First-principles data

the gas-phase dissociative electron attachment e⁻ + VEt3(OH) → VEt2(OH)⁻ (rearranged) + C2H5 was studied in r2SCAN-D4//ωB97X-D3(BJ) (remark: not checked against measurements), where its thermochemical threshold energy at 0 K equals 1.35 eV.
Co on Ga's site in wurtzite GaN in P63mc (charge +2, no free-carrier scattering, 1e20 defects/cm³) was studied in PBEsol (partly with r2SCAN force constants) + T-matrix and Boltzmann transport (remark: the same calculation in r2SCAN missed its lab check on dopants that give free carriers; the defect's scattering is probably a little low; the change in the bonds probably reaches beyond the atoms calculated; from a small supercell, whose images affect the defect strongly), where its mean phonon-defect scattering rate (1 THz) equals 0.010 ns⁻¹, its mean phonon-defect scattering rate (1.5 THz) equals 0.070 ns⁻¹, its mean phonon-defect scattering rate (2 THz) equals 0.29 ns⁻¹, its mean phonon-defect scattering rate (3 THz) equals 2.5 ns⁻¹, its mean phonon-defect scattering rate (4 THz) equals 15 ns⁻¹ and its mean phonon-defect scattering rate (6 THz) equals 53 ns⁻¹.
a parallel-aligned GaSe homobilayer with AbbA-BccB stacking order (at +4% biaxial strain, sites lettered from the bottom, anions in capitals) was studied in rev-vdW-DF2 with spin-orbit coupling (remark: not checked against measurements), where its valence band maximum relative to the vacuum above (at 0.19 of the way from Γ to K) equals -5.559 eV, its share of the valence band maximum on layer 1 from the bottom equals 49 %, its share of the valence band maximum on layer 2 from the bottom equals 51 %, its conduction band minimum relative to the vacuum above (at Γ) equals -4.970 eV, its share of the conduction band minimum on layer 1 from the bottom equals 48 % and its share of the conduction band minimum on layer 2 from the bottom equals 52 %.
the reaction MoOF4* → MoF4* + O* on Mo(110) precovered with 7.1 CH3 per nm² (1.12 nm² cell) was studied in harmonic transition-state theory on r2SCAN+rVV10//rev-vdW-DF2 (remark: the same calculation in rev-vdW-DF2 missed its lab check on clean surfaces' barriers; the layer rearranges into a higher form than its reference, and a lower one may exist; may be too fast, as any rise to the separated fragments isn't counted), where its log10 of the forward rate constant in s⁻¹ (200 °C) equals 8.4, its log10 of the forward rate constant in s⁻¹ (300 °C) equals 9.1 and its log10 of the forward rate constant in s⁻¹ (400 °C) equals 9.6.
The reaction Si-H* + W(NtBu)2(NMe2)2 → Si-NMe2* + WH(NtBu)2(NMe2) (ligand's swap with surface hydrogen) on H:Si(100)-2×1 with both atoms of every dimer singly terminated (1.18 nm² cell) was studied in r2SCAN+rVV10 (remark: its k-points omit Γ, so the gap may be too wide), where its lowest unoccupied level of the slab (after the step, with any gaseous product gone, relative to vacuum) equals -3.30 eV.
the reaction TiCpCl3(g) + 1/2 H2(g) + 7/2 SiH4(g) → TiSi2(s) + 3/2 SiCl2(g) + 5 CH4(g) was studied in r2SCAN+rVV10//rev-vdW-DF2 (remark: this method missed its lab check, putting depositions too far uphill), where its electronic reaction energy equals -3.47 eV, its reaction free energy with each gas at 1 bar (200 °C) equals -3.62 eV, its reaction free energy with each gas at 1 bar (300 °C) equals -3.82 eV and its reaction free energy with each gas at 1 bar (400 °C) equals -4.02 eV.
the transition state of the gas-phase protolysis Sc(Me-amd)Cp2 + CH3OH → Sc(CH3O)Cp2 + HMe-amd (singlet path; HMe-amd: N,N'-dimethylacetamidine, Me-amd: N,N'-dimethylacetamidinate) was studied in ωB97X-D3(BJ), where its Sc-N distance (breaking bond) equals 2.20 Å, its Sc-N Mayer bond order (breaking bond) equals 0.87, its H-O distance (breaking bond) equals 1.00 Å, its H-O Mayer bond order (breaking bond) equals 0.83, its Sc-O distance (forming bond) equals 2.33 Å and its Sc-O Mayer bond order (forming bond) equals 0.34.
As on O's site in Zn2SnO4 in P4122 (on the 8d site with 3 Zn + 1 Sn neighbours at a mean 2.04 Å, with the pure elements as reservoirs) was studied in rev-vdW-DF2 with HSE06 band edges (remark: an unsure finite-size correction; not checked against measurements), where its formation energy with Fermi level in mid gap equals 4.47 eV and its most stable charge with Fermi level in mid gap equals 3 e.
the decomposition of *RhCl(CO)<sub>2</sub> to *RhCl(CO) and *CO on CH<sub>3</sub>-modified Rh(211) (CH<sub>3</sub> coverage 7.5 nm⁻²) (1.07 nm² cell) was studied in harmonic transition-state theory on RPBE//rev-vdW-DF2 (remark: the layer rearranges into a higher form than its reference, and a lower one may exist; may be too fast, as any rise to the separated fragments isn't counted; the reactant is unbound in this method, so this means little), where its log10 of the forward rate constant in s⁻¹ (200 °C) equals 7.9, its log10 of the forward rate constant in s⁻¹ (300 °C) equals 8.8 and its log10 of the forward rate constant in s⁻¹ (400 °C) equals 9.4.
Within PBEsol on HSE06 geometries, O on N's site next to Zr on Al's site in wurtzite AlN in P63mc (charge 0, spin 1, about Cs symmetry, nucleus: O with 3 Al at 1.82 to 1.97 Å and 1 Zr at 2.21 Å, part of the defect, 2.21 Å from the atom with the most spin) (remark: the ground state is unsure) is found to have an isotropic ¹⁷O hyperfine coupling a of -16.9 MHz, an axial ¹⁷O hyperfine coupling b (A∥ = a + 2b) of -3.63 MHz, a quadrupole coupling eQVzz/h of ¹⁷O of 1.54 MHz and a net spin on the atom (in its Voronoi cell) of 0.117 electrons.
gaseous CoH(iPr-amd)⁺ (quintet, cation of: (N,N'-diisopropylacetamidinato)hydridocobalt) was studied in PBE0-D3(BJ)//ωB97X-D3(BJ) (remark: the singlet is spin-contaminated, so the true gap may differ much; a ground state's spin is unsure), where its electronic energy of the singlet relative to the quintet equals 0.59 eV.
Within ωB97X-D3(BJ), the transition state for the protolysis reaction ReF<sub>6</sub> + CH<sub>3</sub>CH(CH<sub>3</sub>)OH → Re(CH<sub>3</sub>CH(CH<sub>3</sub>)O)F<sub>5</sub> + HF in the gas phase (doublet path) is found to have a magnitude of the imaginary frequency of 442 cm-1, a total Hirshfeld charge on the first reactant's atoms of -0.18 e and a net spin population on the first reactant's atoms of 0.99.
Within DD-PBE0 on HSE06 geometries, La<sub>Al</sub>–Zr<sub>Al</sub> in alpha-Al<sub>2</sub>O<sub>3</sub> (charge 0, spin 1/2, about C3 symmetry, nucleus: O with 3 Al at 1.81 to 1.94 Å and 1 La at 2.15 Å, 4.06 Å from the atom with the most spin, mean of 3 alike) is found to have an isotropic ¹⁷O hyperfine coupling a of -2.15 MHz, an axial ¹⁷O hyperfine coupling b (A∥ = a + 2b) of -0.57 MHz, a quadrupole coupling eQVzz/h of ¹⁷O of 3.86 MHz and a net spin on the atom (in its Voronoi cell) of 0.003 electrons.
Within DD-r2SCAN, Nb<sub>Zr</sub>–Sr<sub>Zr</sub> in monoclinic ZrO<sub>2</sub> (in its lowest form at each charge) (remark: the pair may not be bound; not checked against measurements) is found to have a relaxation volume (charge -3, Fermi level at the valence band top) of 17.8 Å³ and a relaxation volume (charge -3, Fermi level at the conduction band bottom) of 16.9 Å³.
Within LAK with a full core hole on r2SCAN geometries, an O atom (neighbours Ga at 1.90 Å (which has 4 O), Zn at 1.93 Å (3 O), Zn at 2.14 Å (4 O), In at 2.19 Å (5 O)) in non-crystalline InGaZnO<sub>4</sub> (defect-free, quenched sample 1, 1 eV broadening, energy scale calibrated to ZnO's measured peak) (remark: such values missed their lab check; a learned potential made the glass) is found to have an onset of the O K-edge absorption (where the cross-section reaches 0.25 Mb) of 532.45 eV, a centroid of the O K-edge absorption (over 528 to 548 eV) of 538.59 eV, a peak energy of the O K-edge absorption (1st of 3 peaks) of 534.4 eV, a peak energy of the O K-edge absorption (2nd of 3 peaks) of 541.2 eV and a peak energy of the O K-edge absorption (3rd of 3 peaks) of 544.3 eV.
Within r2SCAN meta-GGA, the recoil ejection of Si(OH)2 from the surface of 2×1 reconstructed Si<sub>0.5</sub>Ge<sub>0.5</sub>(100) surface, each dimer atom bearing one H, with O added at a density of 13.1 per square nanometre (kick along the outward normal to the group Si(OH)2 as a whole, which has 2 Si-O bonds to the surface and whose Si lies 1.80 Å below the highest atom, 1.22 nm² cell at 0 K) (remark: not checked against measurements) is found to have a frozen-atom removal energy (to take neutral Si(OH)2 far away with every atom frozen) of 9.76 eV.
polar orthorhombic ZrO<sub>2</sub> (space group Pca2_1) with 6.25% of the cations replaced by La and 6.25% by Ta ((001) film at 0% biaxial strain, one quasi-random Zr28La2Ta2O64 cell, uniform polarization reversal with the polar and spacer layers swapping roles) was studied in DFT-LDA (remark: the same calculation in r2SCAN+rVV10 missed its lab check; real films switch at far lower fields), where its intrinsic coercive field from the path's steepest slope (forward) equals 7.2 MV/cm and its intrinsic coercive field from the path's steepest slope (backward) equals 7.8 MV/cm.
An O atom (bonded to 1 In and 2 Ga at 1.86 to 2.23 Å) in amorphous oxide with a metal composition of In:Ga:Zn = 3:2:1 (defect-free, quenched sample 4) was studied in r2SCAN with semicore states (remark: such values missed their lab check; a learned potential made the glass; the sign means little, as η is near 1), where its quadrupole coupling C_Q of ¹⁷O equals -4.05 MHz.
The ligand transfer O* + SiF4 → O-SiF3* + F*, which hands F to a top Mg atom (originally bonded to 5 O) on clean MgO(100) surface (1.41 nm² cell) was studied in rev-vdW-DF2//r2SCAN+rVV10 (remark: not checked against measurements), where its adsorption energy before reaction (negative if bound) equals -1.49 eV.
An O atom (bonded to O and 3 Hf of the surface) of adsorbed atomic O on fluorinated monoclinic HfO2(-111), with 18.3 F per nm² (coverage 0.76 per nm²) was studied in PBEsol ΔSCF on r2SCAN+rVV10 geometries (remark: not checked against measurements; the surface is metastable, as it has a lower form; a bond of the surface opens; less sure, as electrons probably drifted into a level that the hole pulls down), where its core-level O 1s binding-energy shift (relative to O bonded to 2 H in gaseous H2O) equals 0.36 eV.
Within HSE06 hybrid DFT, Gd-doped polar orthorhombic Hf<sub>0.75</sub>Zr<sub>0.25</sub>O<sub>2</sub> (Pca2₁) with Gd on 6.25% of cation sites and charge-compensating vacancies on 1.56% of O sites (stress-free, one quasi-random Hf23Zr7Gd2O63 cell, single domain, axis 1 the long one and 3 along the polarization as counted from fluorite) (remark: not checked against measurements) is found to have a piezoelectric constant d33 of -1.7 pm/V, a piezoelectric constant d31 of -3.4 pm/V, a piezoelectric constant d32 of -1.9 pm/V, a piezoelectric constant d15 of -3.6 pm/V, a piezoelectric constant d24 of 6.0 pm/V and a piezoelectric constant d33,f of a clamped film (along c) of -3.22 pm/V.
Vacancy-mediated Bi diffusion on the N sublattice in TaTiN<sub>2</sub> in No. 141 (an ordered alloy) was studied in PBEsol on r2SCAN geometries (remark: not checked against measurements; activation energies built on it missed their lab check), where its migration barrier (along [010]) equals 2.78 eV, its upper bound on the migration barrier (in all three dimensions) equals 2.90 eV and its top of the highest hop in which the guest moves (above the lowest guest-vacancy pair) equals 1.59 eV.
a metal–ferroelectric–metal stack (P4mm PbZr<sub>0.5</sub>Ti<sub>0.5</sub>O<sub>3</sub> (001) film, TiC (001) electrodes, short-circuited) (16 cation planes thick, ending in (Zr,Ti)O2 below and PbO above, ordered alloy, rock-salt TiC strained to fit the film, abrupt single-domain model) was studied in PBEsol with a finer k-mesh on r2SCAN+rVV10 geometries (remark: not checked against measurements; the electrode is strained by up to 7.7%), where its energy difference between the polarities (polarized up minus down) equals 0.40 J/m².
Within r2SCAN+rVV10, polar orthorhombic (Pca21) HfO2 with Y on 3.12% of the cation sites and H on 1.56% of the anion sites (stress-free, one quasi-random Hf31YO63H cell, uniform polarization reversal through the tetragonal structure) is found to have a mean travel of the anions relative to the cations of 0.564 Å and an effective charge of an anion over its travel of -1.91 e.
Zn at the coincidence-lattice interface of Ru(0001) on Ti(0001) (most stable site, one solute atom per 1.01 nm², matched at 16:13 surface cells, rotated by 13.9°, Ti strained by 2.2% and 2.2%) was studied in r2SCAN meta-GGA (remark: an idealized interface, with no sites tried inside the Ti), where its shortest Zn-Ru distance from the solute equals 2.63 Å, its shortest Zn-Ti distance from the solute equals 2.74 Å and its Voronoi volume of the Zn solute equals 14.2 Å³.
The Ba<sub>B</sub> defect in Al<sub>7</sub>BN<sub>8</sub> in No. 8 (an ordered alloy) was studied in DD-RSH-CAM (remark: not converged with the cell's size; this method missed its lab check), where its transition level above valence band (+3/+2) equals 0.54 eV, its transition level below conduction band (+3/+2) equals 5.35 eV, its transition level above valence band (0/-1) equals 1.44 eV and its transition level below conduction band (0/-1) equals 4.46 eV.
near-interface O vacancy in SiO<sub>2</sub>/Si(111) (2.4 Å into the amorphous SiO2 from interface 1, at a site bonded to 2 Si) was studied in HSE06 hybrid DFT (remark: one site in one model; a metastable level; the carrier is trapped on other atoms nearby; its rebonding leaves an atom further out short of a bond; this method missed its lab check), where its transition level above valence band of Si (+2/+1) equals 0.01 eV, its transition level below conduction band of Si (+2/+1) equals 1.12 eV, its transition level above valence band of amorphous SiO2 (+2/+1) equals 3.54 eV and its transition level below conduction band of amorphous SiO2 (+2/+1) equals 3.94 eV.
Within HSE06-D3(BJ)//r2SCAN+rVV10, the etch step (*O)SiF3 + HCl(g) → *OH + SiClF3(g) (HCl breaking the last Si-O back bond; once the site has reacted with 3 HF) on bare α-quartz SiO2(0001), closed by siloxane bridges (1.44 nm² cell) (remark: not checked against measurements) is found to have an adsorption energy before reaction (negative if bound) of -0.26 eV, a reaction energy (from the separated reactants to the separated products) of 0.36 eV, a reaction energy (from the separated reactants to the separated products, at the best site found) of 0.26 eV, a reaction energy (from the separated reactants to the adsorbed products, before desorption) of 0.01 eV and a desorption energy of the gaseous product of 0.35 eV.
Mg6 cluster adsorbed on clean TiC(100) (lowest form found, unreacted with the surface) was studied in DFT (PBEsol) (remark: the same calculation in r2SCAN+rVV10 missed its lab check; a larger cell may hold a lower, longer shape), where its binding energy per atom against isolated adatoms (positive if bound) equals 0.69 eV, its energy to detach one atom as an isolated adatom equals 1.08 eV, its energy per atom relative to the bulk metal equals 0.05 eV, its binding energy per atom against free atoms (positive if bound) equals 1.67 eV, its energy to split into adsorbed clusters of 4 and 2 atoms equals 1.03 eV and its energy to split into adsorbed clusters of 3 and 3 atoms equals 1.28 eV.
Within r2SCAN+rVV10, a C atom (bonded to O and 2 C; one of 2 alike) of intact adsorbed acetylacetone (enol) on bare anatase TiO2(101) (coverage 0.86 per nm²) is found to have a bond length C-O of 1.27 Å, a shortest bond length C-C of 1.42 Å, a longest bond length C-C of 1.49 Å and a height above the adsorbate-free surface's top heavy atom of 2.2 Å.
Within RPBE, a single O adatom on bare TaC(100) (remark: the same calculation in r2SCAN+rVV10 missed its lab check on barriers) is found to have a hopping diffusion barrier in the easiest direction of 1.402 eV.
Within DFT (PBEsol), cubic rocksalt (B1) AlN with lithium and hafnium substituting 2.08% and 4.17% of the cations, respectively (stress-free, one quasi-random Al45Hf2LiN48 cell) (remark: the same calculation in r2SCAN+rVV10 missed its lab check) is found to have an energy relative to the wurtzite phase of 172.1 meV per formula unit.